Simulation summary

Task: estimate the DFT (r2SCAN) result for Ga4Pt3Sr [P4/mmm, tetragonal].
Answer: density of states within about 0.2 eV of the Fermi level 0.414 states/eV per atom